LuPo (Fm3̄m) by HSE → calculated band gap 0.00 eV
Sr₂YCu₃O₆, (101) film, about 11 Å thick (on the ordered crystal's own axes), with Ag for the outermost Cu by HSE (remark: doubtful) → vacuum work function 3.91 eV
Ni2GeO4 (Fd-3m), Cu substituting for Ge, 1 in 8 by PBEsol+DMFT → highest long-lived on-site d-electron moment in the paramagnetic (PM) phase 1.867 μ_B, largest instantaneous d-shell magnetic moment 1.905 μ_B
ordered Hf₀.₅Ti₀.₅Rh₃ (P4/mmm), neutral point defect Ti_Hf, 32-atom cell by GGA-PBEsol → density of states N(E) averaged over approximately EF ± 0.4 eV 0.914 states/eV per atom